Simulation summary

Ca6MgCu22 intermetallic [Fm-3m] | r2SCAN meta-GGA | heat of formation: -0.1 eV atom⁻¹
B6 C7 Ni8 Sc5(001) surface [I4/mmm] | the study of adsorption in HSE06 (starting from r2SCAN's structures) | E_ads(H) from HSE06: -0.19 eV | HSE06 adsorption energy of CO: -0.62 eV | ΔE_ads(H) − ΔE_ads(CO) (HSE06): 0.43 eV
beryllium selenide (BeSe) [P6_3mc] | HSE06+D3 | calculated smallest valence-to-conduction band separation at the same k-point: 5.13 eV | calculated Eg (with SOC): 3.79 eV | D_calc: 4.46 g/cm³ | energy relative to competing phases: 8 meV atom⁻¹; vs experiment: BeSe (adamantine, F-43m): band gap = 4.3 eV (300 K); BeSe (zincblende, F-43m): smallest direct gap = 5.5 eV (direct gap at zone centre), density = 4.32 g/cm³ (calculated (X-ray) density)
As2 Mg4 Te3 Zn2(21-30) surface [P6_3/mmc] | r2SCAN+rVV10 | surface energy: 0.7 J m-2
Na3NiAg2Sn3 [P-62m], (10-10) surface, no spin | r2SCAN meta-GGA | WF: 3.1 eV
Sc3Hf2TiC4 [P-3m1], dilute O solute | DFT-LDA | solution energy of O on the C site: -8.07 eV | E_sol(O_C) at the solubility limit: -0.80 eV | volume change per O atom substituting for C: -4.5 Å3
Cu31O16 (copper oxide) [R-3m] | r2SCAN meta-GGA | D_calc: 6.13 g/cm³ | energy relative to competing phases: 40 meV atom⁻¹ | cohesive energy Ec: 4.02 eV atom⁻¹ | electronic density of states at the Fermi level N(EF): 0.27 per eV per atom
La4InAlTiTa4O20 [P-1] | r2SCAN meta-GGA | net magnetic moment μ: 0.0 μ_B/atom
Zr2Se3 (zirconium selenide) [C2/m], (10-1) surface plane | r2SCAN meta-GGA | surface energy: 0.5 J m-2
HfAl8C7 (hafnium aluminum carbide) [R3m], neutral Al vacancy | r2SCAN meta-GGA | vacancy-induced change in total magnetic moment: 0.00 μB
Lu2CuAl intermetallic [P4/mmm] | DFT (PBEsol) | heat of formation: -0.3 eV atom⁻¹
Cd1 N2 Si1(100) surface [Pna2_1] | r2SCAN+rVV10 | surface energy: 1.9 J m-2
Bi23 Gd1 S6 Se30 [Cm] | r2SCAN+rVV10 (remark: the magnetic order is undecided) | net magnetic moment μ: 0.1 μ_B/atom
Ge7 S8 Tl2 [P2_1/c] | vdW-DF3-opt2 | heat of formation: -0.3 eV atom⁻¹
ordered Mg0.5Hg0.5SiN2(121) surface [I-4] | r2SCAN meta-GGA (remark: may be polar) | surface energy: 2.2 J m-2
MnFeOs2 intermetallic [Ama2] | r2SCAN meta-GGA | largest site-resolved magnetic moment: 3.17 μB | μ_0M_s: 0.02 T | absolute DOS spin polarization at EF: 29 %